Simulation summary

HSE06 (relaxed in HSE06) run on one added water molecule (whole or as two hydroxyls) in amorphous Ga-Zn oxide (Ga:Zn = 1:2), at a site beside a void where it rests at charge 0 as two hydroxyls, with O bonded to Ga at 1.90 Å, Zn at 2.03 Å, Zn at 2.44 Å, and O bonded to Zn at 1.99 Å, Zn at 2.05 Å, Zn at 2.36 Å (remark: a learned potential made the glass; not checked against measurements, and a related check on crystals missed; one site in one model) finished: energy as two hydroxyls less that as the whole molecule = -0.42 eV